First-principles data

In$_{3}$BiTe$_{4}$ [Immm, orthorhombic] / r2SCAN+rVV10 / formation enthalpy: -0.32 eV/atom
CuBaO$_{2}$ [P6$_{3}$/mmc, hexagonal] / DFT (r2SCAN) / formation enthalpy: -1.69 eV/atom
Ga$_{2}$AtBr [C2/m, monoclinic] / r2SCAN+rVV10 / formation enthalpy: -0.42 eV/atom
YPuBr6 [C2] / r2SCAN+rVV10 / formation enthalpy: -2.01 eV/atom